Task: estimate the rev-vdW-DF2 result for the decomposition of NH₃* to NH₂* + H* over Ru(0001) in the presence of coadsorbed cyclopentadienyl (Cp) at 1.3 nm⁻² (periodic surface cell of 1.59 square nanometres) (remark: not checked against measurements).
Answer: reaction energy for separately adsorbed reactants and products -0.28 eV

Q: What does rev-vdW-DF2 give for the dissociation of adsorbed CH₃C(CH)OH into adsorbed CH₃C(CH)O and H on Mo(110) (remark: not checked against measurements)?
A: The reaction energy for separately adsorbed reactants and products is -1.04 eV.